Calculated properties

Task: estimate the LDA result for Ta3VC4 in Pm-3m (+1.6% uniaxial strain along [001]).
Answer: DOS near EF (about ±0.2 eV) 0.457 states/eV per atom

Task: estimate the TM result for cubic CoNbTaTi in F-43m (lattice fixed to that of TiTaMoCo).
Answer: DOS near EF (about ±0.2 eV) 0.963 states/eV per atom, ⟨vF⟩ 2.576 10⁵ m/s and highest spin moment of any atom 0.000 Bohr magnetons

Q: What does r²SCAN give for cubic TlLu3C in Pm-3m?
A: The average volume per atom is 21.6 Å^3/atom.

Task: estimate the HSE result for monoclinic Pt8Fe3 in C2/m.
Answer: average volume per atom 14.7 Å^3/atom

Q: What does r²SCAN give for Ti4Ru in R-3m?
A: The calculated energy gap is 0.00 eV.

Q: What does HSE give for monoclinic Pt2NbSe3Te3 in Cm (pressure: 4 GPa) (remark: doubtful: the average over energy may be far from the value at the Fermi level itself, and can even change the other way)?
A: The DOS near EF (about ±0.2 eV) is 0.379 states/eV per atom.

Task: estimate the r²SCAN result for trigonal Co2ZrSb2 in P-3m1 (pressure: 6 GPa).
Answer: change in cell volume -4.298 %

Task: estimate the PET-OMAD-S (machine-learned potential) result for tetragonal GaZn3Sr in I4mm.
Answer: average volume per atom 19.6 Å^3/atom

Q: What does r2SCAN+rVV10 give for trigonal YGeTeO6 in P312 (remark: doubtful: it includes the strain energy of another functional's geometry)?
A: The heat of formation is -2.14 eV atom⁻¹.

Task: estimate the GGA-PBEsol result for triclinic RuNiCu6Rh4 in P-1.
Answer: heat of formation 0.09 eV atom⁻¹

Q: What does GGA-PBEsol give for KBa2O6I in Fm-3m?
A: The average volume per atom is 15.9 Å^3/atom.

Task: estimate the HSE06+D3(BJ) result for cubic Ge3Cl8 in F-43c (pressure: 4 GPa).
Answer: calculated energy gap 5.03 eV

Task: estimate the r²SCAN result for tetragonal Lu2NBi in P4/nmm (pressure: 8 GPa).
Answer: a 4.334 Å, cell length c 8.542 Å, ρ 11.86 g/cm3, average nearest-neighbor distance ⟨dNN⟩ 2.397 Å, shortest bond length from N to its first coordination sphere 2.130 Å and longest N–X distance (X = first-shell neighbor) 2.261 Å

Task: estimate the r2SCAN+D3(BJ) result for SeS in P1 (remark: doubtful: it relaxed to a cell whose proportions differ from the given one's by over 8%).
Answer: hole conductivity effective mass (directional harmonic mean) 0.566 m_0

Q: What does HSE give for orthorhombic BiSbO2Se in Cmmm?
A: The calculated lowest direct bandgap is 1.701 eV.

Task: estimate the vdW-DF result for tetragonal AgAu5Sb in P4/mmm.
Answer: heat of formation 0.09 eV atom⁻¹